First-principles data

Ga2Ni4SrY2 (C2/m), (010)-oriented surface, 8.1 Å thin film; HSE06; density of electronic states g(E) within roughly 0.2 eV on either side of the Fermi level: 0.585 states/eV per atom
MnNi5P (P4/mmm), neutral point defect Ni_{i}, pure-element reservoirs, 28-atom supercell; PBEsol; energy of formation: 0.87 eV
Ag6La5Sr, (010)-oriented film, film thickness ~8 Å, {110}-oriented with respect to the parent cubic axes, Mg in place of the outermost Ag; PBEsol; mean nearest-neighbour distance: 3.204 Å; thickness between the outermost atoms: 6.218 Å; nearest-neighbor distance between a substituted site and the rest of the film: 3.300 Å
Ca3CoIn3Sn2 (P-62m); vdW-DF2; density of electronic states g(E) within roughly 0.4 eV on either side of the Fermi level: 0.528 states/eV per atom
CaCu2GaGe (Imm2); MACE-MPA-0 (machine-learned potential) (remark: without LO-TO splitting); ω_max(Γ): 212 cm⁻¹
Ca2Mg2Cu (R-3m); SevenNet-0 (machine-learned potential); V/N: 25.7 A^3/atom
chalcopyrite As2CdSn, point defect Co_{Cd}, 1 in every 8 substituted; PBEsol; substitution energy: 0.91 eV
BaCaSbBr (R-3m), neutral Br vacancy, 32-atom cell, from the pure elements; SevenNet-0 (machine-learned potential); energy of formation: 2.78 eV
CN3VW3 (P3m1), neutral point defect Vac_{W} (site 1 of 3), pure-element reservoirs, 32-atom supercell; HSE06 (remark: doubtful: it includes the strain energy of another functional's geometry); energy of formation: 2.17 eV
Cu3Ga3O4S2 (P-1); LDA (remark: doubtful: it includes the strain energy of another functional's geometry); energy of mixing ΔE_mix (reference states: CuGaO2 and CuGaS2, both in space group R-3m): 61.53 meV atom⁻¹
CaPd2Zn2 (I4/mmm), (100)-oriented surface, 4.1 Å thin film; HSE06; work function Φ: 3.75 eV
SeV (Cmcm), point defect Pt_{V}, 1 in every 16 substituted; HSE06 (remark: doubtful); calculated largest Eg near the Fermi energy: 0.806 eV; calculated energy of the lowest unoccupied state relative to the highest occupied state: 0.806 eV; net μ_spin per cell: 5 Bohr magnetons; maximum atom-resolved spin moment: 2.598 Bohr magnetons